First-principles data

r2SCANh gives KAlS2 (I-42d) a ΔHf of -1.50 eV per atom.

PBE gives ZrPdIn (P-62c) a ΔHf of -0.60 eV per atom.

HSE06 predicts that FrBaF3 (Pnma) has a ΔHf of -3.43 eV per atom.

LDA gives Lu3FeOs5 (R-3m) a magnetic moment per atom of 0.00 μB per atom.